DFT results

| compound | symmetry | theory | result |
|---|---|---|---|
| Tl2InNpO6 | Fm-3m | DFT (r2SCAN) | ΔH_f -1.88 eV atom⁻¹ |
| TiFe5Al4 | P4/mmm | DFT (r2SCAN) | stiffness coefficient c11 261 GPa; stiffness coefficient c12 83.1 GPa; stiffness coefficient c13 90.2 GPa; stiffness coefficient c33 205 GPa; stiffness coefficient c44 115 GPa; stiffness coefficient c66 115 GPa |
| Rb2Ag(CO3)2 | C2/m | DFT (r2SCAN) | computed band gap 0.46 eV |
| RbYPuBr6 | P-31c | r²SCAN+rVV10 | conduction-band effective mass 6.40 m0 |